Task: estimate the PBE result for a (110) slab of FeNi (about 10 Å thick, with aluminum in place of the outermost iron) (remark: doubtful).
Answer: spin polarization near the Fermi level -27.87 %

Q: What does PBEsol give for a (111) slab of L12 FeNi3 (6.0-Å-thick slab) (remark: doubtful)?
A: The spin polarization near the Fermi level is -54.43 %.